Computed values

Within r2SCAN, an O atom (bonded to 1 In and 2 Ga; 3.03 Å from the defect) at interstitial H (charge -1; as a hydroxyl; nearest metals Zn at 2.5 Å, Zn at 2.5 Å, Ga at 2.6 Å, Ga at 2.6 Å and Ga at 2.9 Å) in amorphous In-Ga-Zn oxide (In:Ga:Zn = 1:2:1) (remark: not checked against measurements; a learned potential made the glass; metals trap two of the electrons, and in HSE06 such forms are almost never as stable as charge +1; includes a lasting rearrangement of the glass; without the cell's charged background, about 0.2 eV higher per unit of positive charge; with the core hole its sign may differ) is found to have an initial-state ΔBE(O 1s) vs. the O mean in the defect-free film of 0.08 eV and an initial-state chemical shift of the O 1s XPS binding energy from the same atom's defect-free value of 0.12 eV. Within r2SCAN, an O atom (bonded to 2 In and 2 Zn; 3.95 Å from the defect) at an O vacancy holding two H (charge 0; as two H on metals; the missing O was bonded to 2 In and 2 Zn; nearest metals In at 2.1 Å, Zn at 2.2 Å, Zn at 2.4 Å, In at 2.8 Å and Zn at 3.0 Å) in non-crystalline In-Zn oxide of metal composition In:Zn = 1:2 (remark: not checked against measurements; a learned potential made the glass; includes a lasting rearrangement of the glass; with the core hole its sign may differ) is found to have an initial-state ΔBE(O 1s) vs. the O mean in the defect-free film of -0.33 eV and an initial-state chemical shift of the O 1s XPS binding energy from the same atom's defect-free value of 0.05 eV. Within r2SCAN, an O atom (bonded to 4 Zn; 2.91 Å from the defect) at interstitial H (charge -1; as H on metal; nearest metals In at 1.8 Å, Zn at 2.2 Å, Zn at 2.5 Å, In at 2.7 Å and In at 3.0 Å) in non-crystalline In-Zn oxide of metal composition In:Zn = 2:1 (remark: not checked against measurements; a learned potential made the glass; usually not the lowest form at this charge; includes a lasting rearrangement of the glass; without the cell's charged background, about 0.2 eV higher per unit of positive charge; with the core hole its sign may differ) is found to have an initial-state ΔBE(O 1s) vs. the O mean in the defect-free film of 0.00 eV and an initial-state chemical shift of the O 1s XPS binding energy from the same atom's defect-free value of 0.05 eV. An O atom (bonded to 2 Ga and 1 Zn; 2.61 Å from the defect) at interstitial H (charge -1; as H on metal; nearest metals Ga at 1.6 Å, Zn at 1.9 Å, Ga at 3.0 Å, Ga at 3.2 Å and Ga at 3.2 Å) in non-crystalline Ga-Zn oxide of metal composition Ga:Zn = 5:1 was studied in r2SCAN (remark: not checked against measurements; a learned potential made the glass; usually not the lowest form at this charge; without the cell's charged background, about 0.2 eV higher per unit of positive charge; with the core hole its sign may differ), where its initial-state ΔBE(O 1s) vs. the O mean in the defect-free film equals -0.28 eV and its initial-state chemical shift of the O 1s XPS binding energy from the same atom's defect-free value equals -0.33 eV. Within r2SCAN, an O atom (bonded to 2 In and 2 Zn; 3.57 Å from the defect) at interstitial H (charge +1; as a hydroxyl; nearest metals Zn at 2.3 Å, Zn at 2.4 Å, Zn at 2.8 Å, Zn at 2.8 Å and Zn at 2.8 Å) in non-crystalline In-Zn oxide of metal composition In:Zn = 1:5 (remark: not checked against measurements; a learned potential made the glass; without the cell's charged background, about 0.2 eV higher per unit of positive charge; with the core hole its sign may differ) is found to have an initial-state ΔBE(O 1s) vs. the O mean in the defect-free film of -0.18 eV and an initial-state chemical shift of the O 1s XPS binding energy from the same atom's defect-free value of 0.18 eV. Within r2SCAN, an O atom (bonded to 3 In; 2.20 Å from the defect) at interstitial H (charge +1; as a hydroxyl; nearest metals In at 2.6 Å, In at 2.6 Å, In at 3.0 Å, In at 3.4 Å and In at 3.4 Å) in non-crystalline In-Ga oxide of metal composition In:Ga = 1:1 (remark: not checked against measurements; a learned potential made the glass; without the cell's charged background, about 0.2 eV higher per unit of positive charge; with the core hole its sign may differ) is found to have an initial-state ΔBE(O 1s) vs. the O mean in the defect-free film of -0.38 eV and an initial-state chemical shift of the O 1s XPS binding energy from the same atom's defect-free value of 0.11 eV. An O atom (bonded to 2 In and 2 Zn; to 1 In and 3 Zn without the defect; 3.61 Å from the defect) at interstitial H (charge +1; as a hydroxyl; nearest metals Zn at 2.4 Å, Zn at 2.4 Å, Zn at 2.5 Å, Zn at 2.5 Å and In at 3.0 Å) in non-crystalline In-Zn oxide of metal composition In:Zn = 1:3 was studied in r2SCAN (remark: not checked against measurements; a learned potential made the glass; includes a lasting rearrangement of the glass; without the cell's charged background, about 0.2 eV higher per unit of positive charge; with the core hole its sign may differ), where its initial-state ΔBE(O 1s) vs. the O mean in the defect-free film equals -0.42 eV and its initial-state chemical shift of the O 1s XPS binding energy from the same atom's defect-free value equals -0.58 eV. An O atom (bonded to 2 Ga and 1 Zn; 3.07 Å from the defect) at an O vacancy holding two H (charge +2; as one H on metal and a hydroxyl; the missing O was bonded to 3 Ga and 1 Zn; nearest metals Ga at 1.8 Å, Ga at 2.0 Å, Ga at 2.4 Å, Zn at 2.7 Å and Ga at 3.5 Å) in amorphous In-Ga-Zn oxide (In:Ga:Zn = 1:4:1) was studied in r2SCAN (remark: not checked against measurements; a learned potential made the glass; without the cell's charged background, about 0.2 eV higher per unit of positive charge; with the core hole its sign may differ), where its initial-state ΔBE(O 1s) vs. the O mean in the defect-free film equals -0.35 eV and its initial-state chemical shift of the O 1s XPS binding energy from the same atom's defect-free value equals 0.04 eV. Within r2SCAN, an O atom (bonded to 1 Ga and 3 Zn; 3.08 Å from the defect) at an O vacancy with one H 2.5 Å away (charge -1; as H on metal; the missing O was bonded to 1 Ga and 2 Zn; the metals nearest to the vacant site are Ga at 1.6 Å, Zn at 1.7 Å, Zn at 2.2 Å, Ga at 2.9 Å and Ga at 3.3 Å) in non-crystalline Ga-Zn oxide of metal composition Ga:Zn = 1:1 (remark: not checked against measurements; a learned potential made the glass; metals trap two of the electrons; without the cell's charged background, about 0.2 eV higher per unit of positive charge; with the core hole its sign may differ) is found to have an initial-state ΔBE(O 1s) vs. the O mean in the defect-free film of -0.38 eV and an initial-state chemical shift of the O 1s XPS binding energy from the same atom's defect-free value of -0.06 eV. An O atom (bonded to 1 Ga and 2 Zn; 2.96 Å from the defect) at interstitial H (charge +1; as a hydroxyl; nearest metals Ga at 2.4 Å, Ga at 2.5 Å, Ga at 2.6 Å, In at 2.8 Å and Zn at 2.8 Å) in amorphous In-Ga-Zn oxide (In:Ga:Zn = 2:3:1) was studied in r2SCAN (remark: not checked against measurements; a learned potential made the glass; without the cell's charged background, about 0.2 eV higher per unit of positive charge; with the core hole its sign may differ), where its initial-state ΔBE(O 1s) vs. the O mean in the defect-free film equals -0.31 eV and its initial-state chemical shift of the O 1s XPS binding energy from the same atom's defect-free value equals 0.14 eV. Within r2SCAN, an O vacancy holding two H (charge 0) in low-density amorphous InGaZnO4 (4.75 g/cm³) (remark: not checked against measurements; a learned potential made the glass; with the core hole its sign may differ; some sites include a lasting rearrangement of the glass) is found to have an average over 10 defect sites of the mean initial-state O 1s core-level binding-energy shift of O atoms within 4 Å of the defect, relative to the same atoms without the defect of 0.01 eV, a minimum over 10 defect sites of the mean initial-state O 1s core-level binding-energy shift of O atoms within 4 Å of the defect, relative to the same atoms without the defect of -0.13 eV, an O 1s core-level shift ΔE_B in the initial-state approximation, averaged over all O within 4 Å of the defect and referenced to those atoms without the defect (highest value among 10 sites) of 0.11 eV and a 1σ spread of the initial-state O 1s core-level shift over 10 defect sites, each averaged over all O within 4 Å of the defect, referenced to the same atoms without the defect of 0.07 eV. Within r2SCAN, an O atom (bonded to 2 In and 1 Zn; 2.89 Å from the defect) at an O vacancy holding one H (charge -1; as H on metal; the missing O was bonded to 3 In; nearest metals In at 1.8 Å, In at 2.1 Å, In at 2.4 Å, In at 3.4 Å and In at 3.6 Å) in non-crystalline In-Zn oxide of metal composition In:Zn = 5:1 (remark: not checked against measurements; a learned potential made the glass; it may ionize in a larger cell; metals trap two of the electrons, and in HSE06 such forms are almost never as stable as charge +1; without the cell's charged background, about 0.2 eV higher per unit of positive charge; with the core hole its sign may differ) is found to have an initial-state ΔBE(O 1s) vs. the O mean in the defect-free film of -0.29 eV and an initial-state chemical shift of the O 1s XPS binding energy from the same atom's defect-free value of -0.26 eV.